Compound; Space group; Functional; Colour CIELAB (L*); Colour CIELAB (a*); Colour CIELAB (b*); Colour CIELAB (C*)
Y2Pt6Si; C2/m, No. 12; r²SCAN; 79; 1; 2; 2
Pd6Zn2Bi; C2/m, No. 12; r²SCAN; 83; 1; 6; 6
BaY5Zn6; Cmmm, No. 65; r²SCAN; 77; 1; 0.00; 1
La2Ir2Sn; C2/c, No. 15; r²SCAN; 75; 1; 1; 2
Pt5Ag2ZnB2; P4/mbm, No. 127; r²SCAN; 78; 1; 2; 3
Ca2PtZn3Ge4; P-4m2, No. 115; r²SCAN; 76; 3; -1; 3
ScNi4Ga8; I4/mmm; r²SCAN; 78; -3; 1; 3
TiCuAuIn; F-43m, No. 216; r²SCAN; 69; 7; -8; 10
Ca2Pt9Al16; Immm, No. 71; r²SCAN; 77; 6; 10; 12
Ca2Pd7GaP3; I-4m2, No. 119; r²SCAN; 77; -3; 6; 6
Zr2Pd3Ag; P4mm; r²SCAN; 71; -4; 0.00; 4
CaLaPt2As2; P-3m1, No. 164; r²SCAN; 67; 5; 5; 7
Y2In; P63/mmc; r²SCAN; 73; 3; 4; 5
Rh3Pt; Pm-3m, No. 221; r²SCAN; 92; -1; 3; 3
SrZn2InAl; I4mm, No. 107; r²SCAN; 80; -1; 3; 4
Sc4Ga5Si2; P2/m, No. 10; r²SCAN; 78; 1; -1; 2